When an O atom (bonded to 1 In, 1 Ga and 1 Zn; 3.41 Å from the defect) at interstitial H (charge -1; as H on metal; nearest metals In at 1.9 Å, Ga at 2.0 Å, Zn at 2.6 Å, Ga at 3.1 Å and Zn at 3.4 Å) in InGaZnO4 with an amorphous structure is calculated with r2SCAN (remark: not checked against measurements; a learned potential made the glass; usually not the lowest form at this charge; without the cell's charged background, about 0.2 eV higher per unit of positive charge; with the core hole its sign may differ), the initial-state O 1s core-level binding energy shift relative to the O average in the defect-free film is -0.38 eV and the initial-state O 1s core-level shift (CLS) from the same atom's binding energy in the pristine structure is -0.10 eV.